According to DFT-LDA, Hf2SSe3 (P3m1, No. 156) (-1% biaxial strain in the (0001) plane) has a cell volume per atom of 22 A^3/atom.
According to MS2, Ga8PAs7 (Pm, No. 6) has an effective mass of electrons of 0.05 m₀.
As measured, YScO3 (phase not stated) has a band gap of 5.8 eV (film, co-sputtered on Ge). According to HSE06 hybrid DFT, yttrium scandate (P3m1, No. 156) has a calculated E_gap of 5.4 eV.
According to DFT-LDA, V2CN (P-3m1, No. 164) (spins ferromagnetic) has a DOS near E_F (about ±0.4 eV) of 0.732 states/eV per atom, a spin polarization near the Fermi level of -2.44 % and a largest atomic spin magnetic moment of 0.223 μB.
At the PET-OMAD-S (machine-learned potential) level, wurtzite gallium bismuthide shows a cell volume per atom of 32 A^3/atom.
At the PBE+D3(BJ) level, cubic antiperovskite Ba3NAs shows a cell volume per atom of 32 A^3/atom.
According to GGA-PBE, CdZn2S3 (P3m1) (+1.5% uniaxial strain along [11-20]) has an energy difference ΔE with respect to the unstrained lattice of 0.901 meV atom⁻¹ and an axial stress under uniaxial loading (tensile positive) of 0.986 GPa.
According to GGA-PBE, Be2YN2Cl (P-6m2, No. 187) (+1.6% biaxial strain in the (0001) plane, other dimensions held) has a calculated E_gap of 1.4 eV.